Compound; Symmetry; Case; experimental value; Theory; Result
CO2; P4_2/mnm; at a pressure of 4 GPa; -; evGW0@PBEsol; computed minimum direct energy gap 11.47 eV
AsGeSe; Pnna; uniaxial [100] strain of +1.5%; -; r²SCAN+D3(BJ); computed minimum direct energy gap 1.912 eV
InAlN2 (indium aluminum nitride); P3m1; -; Al0.5In0.5N (alloy, wurtzite, P63mc): optical gap 2.56 eV (film, sputtered on sapphire, degenerate n-type 10^20-10^21 cm-3, Burstein-Moss shifted); HSE06; "computed minimum direct energy gap 2.168 eV; hole effective mass (harmonic mean over directions) 0.561 m_e"
C7H10Se5; P1; -; -; GW (G0W0@r²SCAN); computed minimum direct energy gap 3.418 eV
Cs4RbCuSb2 (cesium rubidium copper antimonide); R-3m; uniaxial [1-100] strain of +2%, laterally clamped; -; HSE06; "computed minimum direct energy gap 1.424 eV; strain energy 1.169 meV per atom; uniaxial stress (+ tensile, − compressive) 0.405 GPa"
UBi2O6 (uranium bismuth oxide); P-3m1; under biaxial strain of +1% in the (0001) plane; -; HSE06; "computed minimum direct energy gap 3.170 eV; hole effective mass (harmonic mean over directions) 1.442 m_e"
MgZnHfO4 (magnesium zinc hafnium oxide); Cm; -; -; HSE06; "computed minimum direct energy gap 4.915 eV; median optical excitation energy 11.27 eV"
HgSeTe4Zn4; Cm; -; -; HSE06; computed minimum direct energy gap 1.356 eV